Relaxed structures from a DFT study of the aqueous cleavage of the Ga-As bond of Ga(OH)2(H2O)-AsH2 (a cluster model of GaAs) by acetic acid; 3 further explicit waters

They can include metastable forms and fragments. Learned potentials proposed many of the starting structures.

An intermediate (1 As, 2 C, 1 Ga, 16 H and 8 O atoms, singlet), relaxed in B3LYP-D4 in a continuum of water:
28
pbc="F F F"
O 2.063 -0.609 -0.054
Ga 0.394 -1.545 0.409
O 0.494 -1.308 2.255
O 1.969 1.858 0.831
As 0.198 -3.623 -0.812
O -0.799 -0.129 -0.208
C -2.074 -0.288 0.041
C -2.963 0.824 -0.451
O -2.504 -1.28 0.64
O 0.198 1.293 2.848
O 0.392 1.944 -1.514
O 2.099 0.089 -2.609
H 2.097 0.322 0.348
H -0.089 -1.92 2.728
H 1.318 1.764 1.572
H 1.436 2.158 0.064
H 1.517 -4.151 -0.253
H -0.62 -4.276 0.299
H -0.173 1.258 -1.081
H -4.013 0.626 -0.208
H -2.843 0.934 -1.54
H -2.644 1.773 0.009
H -0.7 1.558 2.597
H 0.236 0.312 2.676
H 1.459 0.818 -2.424
H -0.216 2.575 -1.926
H 2.141 -0.456 -1.044
H 1.626 -0.522 -3.195

A reactant or product on its own (2 C, 1 Ga, 7 H and 5 O atoms, singlet), relaxed in B3LYP-D4 in a continuum of water:
15
pbc="F F F"
C -0.773 2.08 -1.507
C -0.589 0.784 -0.795
O -1.514 -0.104 -0.923
O 0.433 0.6 -0.077
Ga 0.846 -1.001 1.027
O 2.442 -1.637 0.411
O 0.807 -0.472 2.771
O -0.683 -1.954 0.504
H -1.388 1.948 -2.406
H 0.2 2.525 -1.749
H -1.304 2.761 -0.82
H 2.362 -1.983 -0.49
H 1.698 -0.366 3.136
H -1.248 -2.217 1.247
H -1.289 -0.964 -0.331
